orthorhombic GaAuCa2 in Amm2, no. 38, (0 1 0) face, 8.2 Å film by hybrid DFT (HSE06) → mean density of states in a window of roughly ±0.2 eV centred on EF 0.672 states/eV per atom
Zn2Sn2PBi2Sb in P1 by hybrid DFT (HSE06) (remark: doubtful: it includes the strain energy of another functional's geometry) → formation energy -0.05 eV per atom
trigonal SrLi2O2 in P-3m1, no. 164 by DFT (PBEsol) → atomic volume 11.9 Å³/atom
MgTiZn in P4/nmm, Ca substituting for Mg, 1 in 8 by PET-OMat-S (machine-learned potential) → substitution energy 0.26 eV
La2Cu2Ga in C2/m, Zn substituting for Cu, 1 in 14 by DFT (PBEsol) → substitution energy -0.11 eV
Sc6Bi3TeS2 in C2/m by PET-MAD-S 1.6 (machine-learned potential) → bulk modulus 68 GPa
orthorhombic Al5Ni2La in Immm, no. 71, (0 1 0) face, 14.0 Å film by hybrid DFT (HSE06) → mean density of states in a window of roughly ±0.2 eV centred on EF 0.335 states/eV per atom
monoclinic PtIr2Co3Ti2 in C2/m, no. 12 by DFT (r2SCAN) → atomic volume 13.0 Å³/atom
tetragonal NiPtRhW in I-4m2, no. 119, (1 0 0) face, 7.6 Å film by rev-vdW-DF2 → vacuum work function 5.30 eV
monoclinic Cu2SrO3 in P2/m, no. 10 by DFT-LDA → atomic volume 12.6 Å³/atom
orthorhombic AuAgCs2Br5Cl in Fmm2, no. 42 by optB88-vdW → Cs2AgAuCl6–Cs2AgAuBr6 mixing energy (I4/mmm endmembers as reference) 2.963 meV per atom
rock-salt gallium(II) telluride, (1 1 0) face, 6.1 Å film by DFT (r2SCAN) → average nearest-neighbor distance ⟨dNN⟩ 2.863 Å, separation of the film's two opposite outermost atomic planes 4.048 Å, shortest interatomic contact 2.830 Å
tetragonal IrV7 in I4/mmm, no. 139 by HISS → mean density of states in a window of roughly ±0.4 eV centred on EF 0.737 states/eV per atom
orthorhombic scandium(III) telluride in Immm, no. 71, (0 1 0) face, 14.4 Å film by hybrid DFT (HSE06) → E_vac − E_VBM 5.31 eV
orthorhombic cesium tribromide in Pnma, no. 62 by DFT (r2SCAN) → a-axis lattice constant 10.06 Å, unit-cell edge length b 6.632 Å, c-axis length 9.685 Å, mass per unit volume 3.831 g/cm^3, average nearest-neighbor distance ⟨dNN⟩ 2.814 Å, shortest interatomic contact 2.505 Å
tetragonal AgRuY2C in P4/mmm, no. 123, silver-site cadmium (Cd_Ag), 1 in 6 by r2SCAN+SOC (remark: doubtful: it includes the strain energy of another functional's geometry) → substitution energy -0.24 eV
orthorhombic Nb3B4 in Immm, no. 71, (1 0 0) face, 4.7 Å film by DFT (r2SCAN) → vacuum work function 4.25 eV; vs measured: Nb3B4 (Immm): work function 3.89 eV (298 K)
trigonal Sn2CaTe3 in P-3m1, no. 164, (11-20) face, 4.5 Å film by hybrid DFT (HSE06) → average nearest-neighbor distance ⟨dNN⟩ 2.938 Å, separation of the film's two opposite outermost atomic planes 2.357 Å, shortest interatomic contact 2.906 Å
tetragonal RuWTi2 in P4/mmm, no. 123, (1 1 0) face, 4.3 Å film by DFT (PBEsol) → mean density of states in a window of roughly ±0.2 eV centred on EF 1.254 states/eV per atom
orthorhombic silver selenate in Fddd, no. 70, (0 0 1) face, 9.4 Å film by DFT (r2SCAN) → electron affinity (EA) 5.32 eV
Bi8O8TeS3 in C2/m by DFT (r2SCAN) → formation energy -1.03 eV per atom
monoclinic Si4Ge3Sn in Cm, no. 8 by SCAN+rVV10 (remark: doubtful: the gap is so narrow that the bands may be crossed or inverted) → theoretical electronic band gap 0.05 eV
trigonal TiHf3S2Se6 in P3m1, no. 156, neutral sulfur self-interstitial (S_i), 48-atom cell, from the pure elements by PET-OMat-S+D3(BJ) (machine-learned potential) → formation energy E_f 1.92 eV
monoclinic Ru2Y3Ge4 in C2/m, no. 12, (0 1 0) face, 4.3 Å film by DFT (PBEsol) → mean density of states in a window of roughly ±0.2 eV centred on EF 0.927 states/eV per atom